| Crystal | Symmetry | System | Theory | Distance between the Si-Si neighbours that the load stretches most (at 17.5% shear strain) [Å] | Distance between the Si-Si neighbours that the load stretches most (at 21% shear strain) [Å] | Distance between the Si-Si neighbours that the load stretches most (at 24.5% shear strain) [Å] | Distance between the Si-Si neighbours that the load stretches most (at 28% shear strain) [Å] | Distance between the Si-Si neighbours that the load stretches most (at 31.5% shear strain) [Å] | Distance between the Si-Si neighbours that the load stretches most (at 35% shear strain) [Å] |
|---|---|---|---|---|---|---|---|---|---|
| elemental silicon (Si) | Fd-3m | ordered C-for-Si substitution (1 per 32 Si sites), neutral Si31C cell of symmetry I-43m, in shear on (111) along [11-2], other stresses relaxed | r2SCAN | 2.451 | 2.461 | 2.472 | 2.484 | 2.493 | 2.501 |